DFT results

r2SCAN+rVV10 predicts that C8H18BBr2NO2 (P-1) has an elastic constant C44 of 4.3 GPa, an elastic constant C55 of 3.5 GPa, an elastic constant C66 of 7.9 GPa, an elastic constant C14 of 0.8 GPa, an elastic constant C15 of -0.1 GPa and an elastic constant C16 of 0.9 GPa.
DFT-r2SCAN gives tetragonal In9Ga2Sn (P4/mmm) a volume-normalised absorption cross-section of a small spherical particle in water over 400–700 nm of 3.6 μm²/μm³ and a volume-normalised absorption cross-section of a small spherical particle in water over 700–1350 nm of 1.1 μm²/μm³.
r2SCAN+rVV10 predicts that KNa2SbSe4 (I-42m) has an effective mass of electrons of 0.74 m_e.
DFT-r2SCAN predicts that orthorhombic Pd14CuAl (Amm2) has a minimum palladium–aluminum bond distance d_min of 2.63 Å, a minimum palladium–copper bond distance d_min of 2.64 Å and a shortest Pd–Pd bond length of 2.71 Å.
DFT-r2SCAN gives tetragonal SrAg4As2 (P42/mnm) a L* of 76, a CIELAB a* of -6, a yellowness (b*) of 4 and a CIE 1976 a,b chroma of 7.
r2SCAN+rVV10 predicts that tetragonal Ca4PtBiO (I4mm) has an intensity reflection coefficient at 450 nm of 38 %, an intensity reflection coefficient at 550 nm of 37 %, an intensity reflection coefficient at 633 nm of 32 % and an intensity reflection coefficient at 650 nm of 30 %.
DFT-r2SCAN gives tetragonal Sc4Pd5Al (P4/mmm) a formation energy per atom of -0.89 eV atom⁻¹.
DFT-r2SCAN gives monoclinic CsCrP2S7 (C2) an electric field gradient (EFG) Vzz at cesium nuclei of 6.15 ×10²¹ V/m², an EFG asymmetry (Cs) of 0.55, a Cs NQCC (absolute value) of 0.510 MHz, a highest NQR transition frequency for Cs of 0.106 MHz, an electric field gradient (EFG) Vzz at chromium nuclei of -0.62 ×10²¹ V/m² and an EFG asymmetry (Cr) of 0.32.